Calculated properties

An O atom (bonded to 1 In, 1 Ga and 2 Zn; 3.36 Å from the defect) at an O vacancy (charge +2; the missing O was bonded to 2 In and 1 Zn; nearest metals Zn at 2.0 Å, In at 2.5 Å, In at 2.6 Å, Zn at 2.8 Å and Zn at 3.0 Å) in amorphous InGaZnO4 cooled from the melt at 270 K/ps was studied in LAK on r2SCAN geometries (remark: such values missed their lab check; a learned potential made the glass; includes a lasting rearrangement of the glass), where its quadrupole coupling C_Q of ¹⁷O equals 4.76 MHz.